First-principles data

Within r²SCAN+rVV10, FrRb2Au3Sb2 in #166 is found to have an average electron effective mass of 0.30 m0. CsAgSnBr6 in #149 was studied in r²SCAN+rVV10, where its average electron effective mass equals 1.50 m0.